According to DFT (r2SCAN), Sn2GeSi (space group P4/nmm) has a net spin moment of 0.00 μB/atom.
According to DFT (r2SCAN), the Mn$_6$IrAl(011) surface (space group Amm2) has a surface energy σ of 1.66 J/m².
According to DFT (r2SCAN), Mn4Hg (space group I4/m) has a net spin moment of 0.00 μB/atom.
At the r2SCAN+rVV10 level, a (110)-oriented surface of CNCl (cyanogen chloride) (space group Pmmn) shows a surface energy σ of 0.10 J/m².